Ba4Fe2S4I5 in I4/m
functional: r2SCAN+rVV10
mean Bader basin volume V_Bader of Ba: 27.6 Å³
mean Bader basin volume V_Bader of Fe: 11.3 Å³
mean Bader basin volume V_Bader of S: 27.9 Å³
mean Bader basin volume V_Bader of I: 48.4 Å³

aluminium nitride in #160
functional: r2SCAN
closest Al–N contact distance: 1.89 Å

Y₄CoAg₃ in #123
functional: r2SCAN
intraband plasma frequency: 4.49 eV
root-mean-square Fermi velocity: 5.23 ×10⁵ m/s
bulk resistivity × electron mean free path: 13.5 ×10⁻¹⁶ Ω m²
lowest plasma frequency ωp: 4.15 eV
largest principal plasma frequency: 4.64 eV
figure of merit ρλ along the optimal transport axis: 12.5 ×10⁻¹⁶ Ω m²

Y₆Pd₂O in #14
functional: r2SCAN
palladium site moment: 0.03 μ_B